Calculated properties

bare amorphous InGaZnO4 substrate, surface In atom (bonded to 3 O, and to N of the adsorbate; 0.7 Å below the adsorbate-free surface's top heavy atom) beside intact adsorbed SiH3(NiPr2), coverage = 0.86/nm2 | HSE06 ΔSCF on r2SCAN+rVV10 geometries (remark: its lab check passed, but had no case like this; one small patch, and a learned potential made the glass; partly dissociated, with a bond stretched by over 18%; its calibration, in a metal, may not carry over; at best metastable, as a reacted form is lower; a bond of the surface opens) | binding energy Eb of the indium 3d5/2 level with respect to the vacuum level of the surface without adsorbates (calibrated to one measured line) 451.12 eV
bare InP(110), surface In atom (bonded to 3 P, and to Cl of the adsorbate; 0.3 Å below the adsorbate-free surface's top heavy atom) beside the adsorbed product of the step MoO2Cl2 → MoO2Cl* + Cl*, coverage 0.68 per nm² | PBEsol ΔSCF on r2SCAN+rVV10 geometries (remark: its lab check passed, but had no case like this; its calibration, in a metal, may not carry over; the product may have lower forms) | binding energy Eb of the indium 3d5/2 level with respect to the vacuum level of the surface without adsorbates (calibrated to one measured line) 449.26 eV
fluorinated monoclinic HfO2(-111) surface (18.3 F/nm²), In atom (in C2H6In; bonded to 2 C, and to 2 F of the surface) of reacted InMe3 (split into C2H6In (on F) and CH3 (on Hf)), coverage = 0.76/nm2 | PBEsol ΔSCF on r2SCAN+rVV10 geometries (remark: its lab check passed, but had no case like this; the surface is metastable, as it has a lower form; its calibration, in a metal, may not carry over; other products may be lower) | binding energy Eb of the indium 3d5/2 level with respect to the vacuum level of the surface without adsorbates (calibrated to one measured line) 451.98 eV
bixbyite-phase In2O3 (111) surface after fluorination (3.4 × 10¹⁴ bridging F atoms/cm²), surface In atom (bonded to 4 O and 2 F; 1.2 Å below the surface's top heavy atom; one of 3 alike) | r2SCAN ΔSCF on r2SCAN+rVV10 geometries (remark: its lab check passed, but had no case like this; its calibration, in a metal, may not carry over) | vacuum-referenced In 3d5/2 core-level binding energy calibrated against one experimental peak 450.34 eV
Cl-covered Si(100)-p(2×1) with all dimers doubly occupied (one Cl per dimer Si), In atom (in C2H6In; bonded to 2 C, and to Cl of the surface) of reacted InMe3 (split into C2H6ClIn (with Cl from the slab, with no bond to the surface) and CH3 (on Si)), coverage = 0.85/nm2 | PBEsol ΔSCF on r2SCAN+rVV10 geometries (remark: its lab check passed, but had no case like this; its calibration, in a metal, may not carry over; other products may be lower) | binding energy Eb of the indium 3d5/2 level with respect to the vacuum level of the surface without adsorbates (calibrated to one measured line) 450.31 eV
α-cristobalite SiO2(101) with 4.9 Q³ silanols/nm², In atom (in C6H20InN3; bonded to 3 N, and to 2 O of the surface) of reacted In(NMe2)3 (turned into C6H20InN3 (with H2 from the slab, on O)), coverage = 0.61/nm2 | PBEsol ΔSCF on r2SCAN+rVV10 geometries (remark: its lab check passed, but had no case like this; its calibration, in a metal, may not carry over; other products may be lower) | binding energy Eb of the indium 3d5/2 level with respect to the vacuum level of the surface without adsorbates (calibrated to one measured line) 450.56 eV
CoSi2(111) (bare, Si-Co-Si termination), In atom (in Cl2In; bonded to 2 Cl, and to Co and 2 Si of the surface) of reacted InCl3 (split into Cl2In (on Co and Si) and Cl (on Co and Si)), coverage = 0.91/nm2 | RPBE ΔSCF on r2SCAN+rVV10 geometries (remark: its lab check passed, but had no case like this; its calibration, in a metal, may not carry over; other products may be lower) | In 3d5/2 BE (vs. EF, one-point calibration to experiment) 444.56 eV
clean (110) surface of NiAl, In atom (in C2H6In; bonded to 2 C, and to 2 Ni and 2 Al of the surface) of reacted InMe3 (split into C2H6In (on Al and Ni) and CH3 (on Al and Ni)), coverage = 1.08/nm2 | PBEsol ΔSCF on r2SCAN+rVV10 geometries (remark: its lab check passed, but had no case like this; its calibration, in a metal, may not carry over; other products may be lower) | In 3d5/2 BE (vs. EF, one-point calibration to experiment) 443.69 eV
a-Si3N4 with 4.3 NH2/nm² and 4.3 NH/nm², In atom (in C2H6In; bonded to 2 C, and to 2 N of the surface) of reacted InMe3 (split into C2H6In (on N) and CH3 (on Si)), coverage = 0.86/nm2 | PBEsol ΔSCF on r2SCAN+rVV10 geometries (remark: its lab check passed, but had no case like this; one small patch, and a learned potential made the glass; the surface is metastable, as it has a lower form; its calibration, in a metal, may not carry over; other products may be lower) | binding energy Eb of the indium 3d5/2 level with respect to the vacuum level of the surface without adsorbates (calibrated to one measured line) 448.97 eV
hydroxylated wurtzite ZnO(0001) (5.6 bridging OH/nm²), In atom (in C2H6In; bonded to 2 C, and to 2 O of the surface) of the adsorbed product of the step O-H* + InMe3 → O-InMe2* + CH4, coverage = 0.92/nm2 | r2SCAN ΔSCF on r2SCAN+rVV10 geometries (remark: its lab check passed, but had no case like this; the slab has an unscreened polarization field; the slab's own field lowers the top's lines by roughly 0.2 eV against the substrate's; its calibration, in a metal, may not carry over; the product may have lower forms) | binding energy Eb of the indium 3d5/2 level with respect to the vacuum level of the surface without adsorbates (calibrated to one measured line) 447.34 eV
gaseous (cyclopentadienyl)indium (InCp), In atom (bonded to 5 C), molecule in isolation | PBEsol ΔSCF on r2SCAN+rVV10 geometries (remark: its lab check passed, but lacked some of these elements; its calibration, in a metal, may not carry over) | vacuum-referenced In 3d5/2 core-level binding energy calibrated against one experimental peak 450.65 eV
bare NiSi(010), in the setting Pnma, whose b is the shortest axis, In atom (bonded to 2 C, and to 2 Ni of the surface) of intact adsorbed InMe3, coverage 0.89 per nm² | r2SCAN ΔSCF on r2SCAN+rVV10 geometries (remark: its lab check passed, but had no case like this; the thin slab distorts; the surface is metastable, as it has a lower form; partly dissociated, with a bond stretched by over 18%; its calibration, in a metal, may not carry over; at best metastable, as a reacted form is lower) | In 3d5/2 BE (vs. EF, one-point calibration to experiment) 443.80 eV
a-Al2O3 with OH coverage of 7.2 nm⁻², In atom (bonded to 3 Cl, and to 3 O of the surface) of intact adsorbed InCl3, coverage = 0.90/nm2 | HSE06 ΔSCF on r2SCAN+rVV10 geometries (remark: its lab check passed, but had no case like this; one small patch, and a learned potential made the glass; the surface is metastable, as it has a lower form; its calibration, in a metal, may not carry over; a bond of the surface opens) | binding energy Eb of the indium 3d5/2 level with respect to the vacuum level of the surface without adsorbates (calibrated to one measured line) 450.50 eV
(2×2)-O/Ru(0001) (0.25 ML, hcp hollow), In atom (bonded to 3 Cl, and to 3 Ru of the surface) of intact adsorbed InCl3, coverage = 0.99/nm2 | r2SCAN ΔSCF on r2SCAN+rVV10 geometries (remark: its lab check passed, but had no case like this; partly dissociated, with a bond stretched by over 18%; its calibration, in a metal, may not carry over; at best metastable, as a reacted form is lower) | In 3d5/2 BE (vs. EF, one-point calibration to experiment) 444.24 eV
clean (100) surface of TiN, In atom (bonded to 3 C, and to N of the surface) of intact adsorbed InMe3, coverage = 0.86/nm2 | r2SCAN ΔSCF on r2SCAN+rVV10 geometries (remark: its lab check passed, but had no case like this; its calibration, in a metal, may not carry over; the hole is probably overscreened in this small cell) | In 3d5/2 BE (vs. EF, one-point calibration to experiment) 445.03 eV